Calculated properties

Task: estimate the HSE06 on r2SCAN geometries result for a Ga atom (bonded to 4 O at 1.83 to 1.94 Å) in low-density non-crystalline InGaZnO4 (mass density 5.53 g/cm³) (melt-quench model no. 3, without defects) (remark: such values missed their lab check; a learned potential made the glass).
Answer: ⁷¹Ga C_Q 23.5 MHz